DFT results

With rev-vdW-DF2, we obtain for the SiClOCH(CH3)2 adsorbate on the Si/Ti-terminated Ti5Si3(0001) facet (remark: the program warned about an electronic state) a Si-Cl bond length within the adsorbate of 2.26 Å.